{"compound": "V2NbNi", "space_group": "P4/mmm", "method": "r2SCAN meta-GGA", "DOS within ~0.2 eV of EF [states/eV per atom]": 1.388, "average band velocity magnitude at EF [10⁵ m/s]": 2.438}
{"compound": "B20 NiSi", "method": "DFT (PBEsol)", "DOS within ~0.2 eV of EF [states/eV per atom]": 0.332}
{"compound": "Hf2Zn3Ga", "space_group": "Pmm2", "method": "vdW-DF3-opt2", "DOS within ~0.2 eV of EF [states/eV per atom]": 0.465}
{"compound": "In2Al2N2PAs", "space_group": "Pmm2", "system": "under biaxial strain of +2% in the (100) plane, other dimensions fixed", "method": "r2SCAN meta-GGA", "DOS within ~0.2 eV of EF [states/eV per atom]": 0.129, "E_strain [meV atom⁻¹]": 10.16, "average in-plane stress (tensile positive) [GPa]": 4.414}
{"compound": "RuNb2", "space_group": "I4/mmm", "method": "BEEF-vdW", "DOS within ~0.2 eV of EF [states/eV per atom]": 0.974, "average band velocity magnitude at EF [10⁵ m/s]": 3.852, "isotropically averaged Drude plasma energy [eV]": 5.450, "ħω_p,ab [eV]": 5.695, "unscreened plasma frequency along c [eV]": 4.922, "direction-averaged ρλ [10⁻¹⁶ Ω m²]": 8.717}
{"compound": "Pd2CaPSi", "space_group": "I4mm", "method": "r2SCAN meta-GGA", "DOS within ~0.2 eV of EF [states/eV per atom]": 0.408, "isotropically averaged Drude plasma energy [eV]": 4.325, "ħω_p,ab [eV]": 3.808, "unscreened plasma frequency along c [eV]": 5.209, "direction-averaged ρλ [10⁻¹⁶ Ω m²]": 15.31, "ρλ perpendicular to the c-axis [10⁻¹⁶ Ω m²]": 18.29}
{"compound": "hcp In", "system": "unrelaxed symmetry: Cmcm", "method": "sX-LDA", "DOS within ~0.2 eV of EF [states/eV per atom]": 0.432, "average band velocity magnitude at EF [10⁵ m/s]": 14.14}
{"compound": "In2AgAuPd", "space_group": "P3m1", "system": "in the unit cell of NiAuAgIn2", "method": "r2SCAN meta-GGA", "DOS within ~0.2 eV of EF [states/eV per atom]": 0.357}
{"compound": "AgCo2Ru", "space_group": "P3m1", "system": "at 6 GPa", "method": "DFT-LDA", "DOS within ~0.2 eV of EF [states/eV per atom]": 0.961, "average band velocity magnitude at EF [10⁵ m/s]": 3.125, "spin polarisation near the Fermi level [%]": -2.24, "largest single-site spin moment (m_max) [μB]": 1.603}
{"compound": "Rh2Pt", "space_group": "P-3m1", "method": "DFT-LDA", "DOS within ~0.2 eV of EF [states/eV per atom]": 1.511, "average band velocity magnitude at EF [10⁵ m/s]": 4.190}
{"compound": "CaYIrRh3", "space_group": "R3m", "system": "+1.2% shear strain between [0001] and [1-100]", "method": "DFT (PBEsol)", "DOS within ~0.2 eV of EF [states/eV per atom]": 0.837, "E_strain [meV atom⁻¹]": 0.465, "shear stress τ [GPa]": 0.710}
{"compound": "hexagonal PdTe", "system": "under uniaxial strain of +2.4% in the [1-100] direction, other dimensions fixed", "method": "r2SCAN+rVV10", "DOS within ~0.2 eV of EF [states/eV per atom]": 0.516, "E_strain [meV atom⁻¹]": 5.140, "applied uniaxial stress (σ > 0 for tension) [GPa]": 3.154}
{"compound": "ZnRhSr", "space_group": "P-6m2", "method": "MS2", "DOS within ~0.2 eV of EF [states/eV per atom]": 0.352, "average band velocity magnitude at EF [10⁵ m/s]": 6.893}
{"compound": "ZrTi4N4", "space_group": "I4/m", "method": "TM", "DOS within ~0.2 eV of EF [states/eV per atom]": 0.473}
{"compound": "GaInNSb", "space_group": "R3m", "method": "DFT-LDA", "DOS within ~0.2 eV of EF [states/eV per atom]": 0.379}
{"compound": "Al2FeMn", "space_group": "P4/mmm", "system": "+2% isotropic strain within the (100) plane", "method": "LDA (VWN)", "DOS within ~0.2 eV of EF [states/eV per atom]": 0.908, "average band velocity magnitude at EF [10⁵ m/s]": 2.513, "spin polarisation near the Fermi level [%]": -43.67, "largest single-site spin moment (m_max) [μB]": 2.159}